Computed values

- orthorhombic BeHgMnTe<sub>3</sub> [Imm2, orthorhombic]: GAM (remark: not the ground state) lowest optical phonon at the zone centre (negative if imaginary) 29.21 cm⁻¹
- tetragonal AlAs<sub>2</sub>In<sub>2</sub>N [I-4m2, tetragonal]: DFT (PBEsol) lowest optical phonon at the zone centre (negative if imaginary) 59.98 cm⁻¹
- orthorhombic AgCoIrNi [Pmm2, orthorhombic], +1% [010] uniaxial strain, lateral dimensions fixed: r2SCAN meta-GGA lowest optical phonon at the zone centre (negative if imaginary) 76.31 cm⁻¹
- monoclinic arsenic selenide [C2/m, monoclinic], ε_[010] = -1.5%, uniaxial: HSE06+D3(BJ) lowest optical phonon at the zone centre (negative if imaginary) 52.60 cm⁻¹
- GeO2 [P-3m1]: rev-vdW-DF2 lowest optical phonon at the zone centre (negative if imaginary) 414.2 cm⁻¹
- cubic Pt<sub>3</sub>RuSr<sub>8</sub> [Pm-3m, cubic]: MACE-MPA-0 (machine-learned potential) lowest optical phonon at the zone centre (negative if imaginary) 16.46 cm⁻¹
- LiNbO3-type magnesium titanate [R3c, rhombohedral], +2% [11-20] uniaxial strain, lateral dimensions fixed: DFT (PBEsol) lowest optical phonon at the zone centre (negative if imaginary) 231.6 cm⁻¹, mean electronic relative permittivity 5.131, long-wavelength refractive index (mean over directions) 2.265 [observed: unstrained MgTiO3 (geikielite (hexagonal), R-3): refractive index = 2.19 (mean index)]
- trigonal CoO<sub>2</sub>Se<sub>2</sub>Sr<sub>2</sub>Zn [P3m1, trigonal], ε_[11-20] = -1.5%, uniaxial: DFT (PBEsol) (remark: not the ground state) lowest optical phonon at the zone centre (negative if imaginary) 56.80 cm⁻¹
- A-lanthana, +5.4% [1-100]/[0001] shear strain: r2SCAN meta-GGA lowest optical phonon at the zone centre (negative if imaginary) 101.3 cm⁻¹, mean lattice thermal conductivity at 300 K 3.451 W/(m K), lattice thermal conductivity across the c axis at 300 K 3.489 W/(m K), lattice thermal conductivity along the c axis at 300 K 3.375 W/(m K), mean lattice thermal conductivity at 300 K with a single isotope of each element 3.452 W/(m K)
- orthorhombic AlPd<sub>3</sub>Zn<sub>2</sub> [Cmmm, orthorhombic], using the Cu<sub>3</sub>Zn<sub>2</sub>Al cell parameters: PET-OMat-S (machine-learned potential) lowest optical phonon at the zone centre (negative if imaginary) 65.19 cm⁻¹
- trigonal PtS<sub>6</sub>Sn<sub>2</sub> [P-3m1, trigonal], using the Sn<sub>2</sub>PtSe<sub>6</sub> cell parameters: rev-vdW-DF2 lowest optical phonon at the zone centre (negative if imaginary) 11.61 cm⁻¹
- monoclinic ordered KTe<sub>0.5</sub>Se<sub>1.5</sub> [Cc, monoclinic]: MACE-MPA-0 (machine-learned potential) lowest optical phonon at the zone centre (negative if imaginary) 35.39 cm⁻¹
- AsS2 [C2/m]: PET-OMat-S+D3(BJ) (machine-learned potential) lowest optical phonon at the zone centre (negative if imaginary) -103.7 cm⁻¹
- gamma-Ge3N4 [Fd-3m], -1% uniaxial strain along [001]: r2SCAN meta-GGA lowest optical phonon at the zone centre (negative if imaginary) 151.0 cm⁻¹
- tetragonal Al<sub>4</sub>NSb<sub>3</sub> [I-42m, tetragonal]: r2SCAN meta-GGA lowest optical phonon at the zone centre (negative if imaginary) 90.28 cm⁻¹
- pyrochlore scandium disilicate, -1% biaxial strain parallel to (111): r²SCAN+D3(BJ)-ATM lowest optical phonon at the zone centre (negative if imaginary) 21.96 cm⁻¹, mean electronic relative permittivity 4.097, long-wavelength refractive index (mean over directions) 2.024, birefringence (extraordinary less ordinary index) 0.002 [observed: unstrained Sc2Si2O7 (C2/m): refractive index = 1.785 (at 589 nm, middle principal value)]